Calculated properties

compound  symmetry  method  remark  result
lanthanum gold nitride (La6Au2N)  P21/c, No. 14  r²SCAN  the magnetic order is undecided  maximum local magnetic moment 0.04 μB; volume magnetization μ_0M 0.03 T; spin polarization ratio at the Fermi energy (absolute value) 3 %
AgCrP2Se6  C2/c, No. 15  r²SCAN+rVV10  the magnetic order is undecided  maximum local magnetic moment 2.91 μB; volume magnetization μ_0M 0.00 T; lowest energy among non-FM spin configurations, referenced to FM 0.0 meV per magnetic atom